Simulation summary

## calcium iron oxide CaFeO3 (space group Pnma), (100) surface, 10.5 Å film
r2SCAN results
density of states N(E) averaged over approximately EF ± 0.2 eV: 0.094 states/eV per atom
degree of spin polarisation around EF: 95.49 %
largest single-site spin moment (m_max): 3.309 Bohr magnetons

## palladium zinc tin germanide Pd4Zn2SnGe (space group P4/mmm), Cd-on-Zn substitution (8-fold site), 1 in 8
LDA results
density of states N(E) averaged over approximately EF ± 0.4 eV: 0.383 states/eV per atom

## Cu6ZnO8 (space group I4/mmm)
SCAN+rVV10 results
density of states N(E) averaged over approximately EF ± 0.4 eV: 0.450 states/eV per atom

## Co3PdNi6 intermetallic (space group P21/m)
r2SCAN results
V/N: 11 Å³ per atom

## nickel zirconium germanide Ni2Zr2Ge3 (space group Cmcm), (010) surface, 8.5 Å film
N12 results
calculated energy gap: 0.0 eV

## Ba2MgB2S6 (space group C2/m), (100) surface, 9.9 Å film
rSCAN results
calculated energy gap: 2.1 eV

## Ti4AuGaC2 (space group P-6m2), (11-20) surface, 4.6 Å film
r2SCAN results
specific surface energy: 2.3 J m⁻²

## Sc3Pt4In intermetallic (space group R-3m)
r2SCAN results
lattice constant a: 4.625 Å
unit-cell parameter c: 22.91 Å

## SnPb4S2Se3(010) slab (space group Cm), 6.4 Å film
r2SCAN results
ionization potential (IP): 4.5 eV

## Pt2NiZn intermetallic (space group I4/mmm)
LDA results
density of states N(E) averaged over approximately EF ± 0.2 eV: 1.099 states/eV per atom
avg. Fermi velocity vF: 2.502 10⁵ m/s
degree of spin polarisation around EF: -55.86 %
largest single-site spin moment (m_max): 0.645 Bohr magnetons

## Bi3TeSe3(010) slab (space group P21/m), 10.1 Å film
r2SCAN+SOC results
density of states N(E) averaged over approximately EF ± 0.2 eV: 0.255 states/eV per atom

## CuAg2SiS4 (space group I-4), neutral Cu on the Si site, 32-atom cell, from the pure elements
LDA results
remark: doubtful: it includes the strain energy of another functional's geometry
defect formation energy: 2.4 eV

## Sc3Ir2Cu (space group P4/mmm), (110) surface, 8.9 Å film
HSE03+SOC results
calculated energy gap: 0.0 eV

## LaSbO4 (space group C2/c)
SevenNet-0 (machine-learned potential) results
lowest optical phonon frequency at Γ (imaginary shown as negative): 90.21 cm⁻¹

## GaSBr (space group Pmn21), 2D slab, 3 layers
HISS+SOC results
calculated energy gap: 3.9 eV

## zinc gallium selenide Zn3Ga2Se6 (space group R3), As-on-Se substitution (site 1 of 4), 1 in 18
MACE-MPA-0 (machine-learned potential) results
energy of substitution: 1.5 eV

## TaMo (space group C2/m), (100) surface, 15.9 Å film
HSE06 results
E_vac − EF: 3.9 eV

## Na2PtS2 (space group Cmc21), (100) surface, 5.3 Å film
PBEsol results
E_vac − EF: 4.2 eV

## SrFe2In3 intermetallic (space group Cmcm), Ga-on-In substitution (8-fold site), 1 in 12
PBEsol results
remark: not the ground state
density of states N(E) averaged over approximately EF ± 0.4 eV: 0.878 states/eV per atom
degree of spin polarisation around EF: -44.98 %
total spin magnetic moment of the cell: 16.08 Bohr magnetons
largest single-site spin moment (m_max): 2.159 Bohr magnetons

## PdZn8 intermetallic (space group I4/mmm)
SevenNet-0 (machine-learned potential) results
V/N: 15 Å³ per atom

## Rh5InAl4 intermetallic (space group P4/mmm), (101) surface, 8.7 Å film
PBEsol results
density of states N(E) averaged over approximately EF ± 0.2 eV: 0.406 states/eV per atom

## Au2InBSe4 (space group I-4)
LAK results
remark: doubtful: it includes the strain energy of another functional's geometry
formation energy per atom: -0.2 eV atom⁻¹

## silver gold vanadium sulfide Ag2AuVS4 (space group I-42m), neutral missing vanadium atom, 32-atom cell, from the pure elements
PBEsol results
defect formation energy: 4.6 eV

## TaHfSe2Te2 (space group C2/m), 2D slab, 2 layers
r2SCAN+D3(BJ) results
E_vac − EF: 4.5 eV

## PdSnSe3 (space group C2/m), Al substituting for Pd, 1 in 6
r2SCAN results
remark: doubtful: it includes the strain energy of another functional's geometry
energy of substitution: 0.0 eV

## ruthenium germanide Ru3Ge7 (space group Im-3m)
HSE06 results
density of states N(E) averaged over approximately EF ± 0.4 eV: 0.336 states/eV per atom

## MoPt6Ni5, (001) film, about 11 Å thick ({110} on the underlying tetragonal axes)
optPBE-vdW results
density of states N(E) averaged over approximately EF ± 0.2 eV: 1.215 states/eV per atom
degree of spin polarisation around EF: -29.56 %
largest single-site spin moment (m_max): 0.470 Bohr magnetons

## LaAuS2 (space group Pbcm), neutral Cu interstitial, 32-atom cell
HSE06 results
remark: doubtful
total spin magnetic moment of the cell: 0.244 Bohr magnetons
largest single-site spin moment (m_max): 0.008 Bohr magnetons

## Rb4Ag2As2SeS7 (space group P1), middle pair
vdW-DF2 results
remark: doubtful: it includes the strain energy of another functional's geometry
defect–defect interaction energy (negative if attractive): -0.004 eV

## yttrium indium selenide Y8InSe4 (space group I4/m), (101) surface, 11.3 Å film
PBEsol results
E_vac − EF: 3.1 eV

## rock-salt InTe
LDA results
density of states N(E) averaged over approximately EF ± 0.4 eV: 0.454 states/eV per atom

## lead germanide PbGe3 (space group P-4m2), neutral missing Ge atom (next to 2 Ge and 2 Pb), 32-atom cell
PBEsol results
density of states N(E) averaged over approximately EF ± 0.4 eV: 0.311 states/eV per atom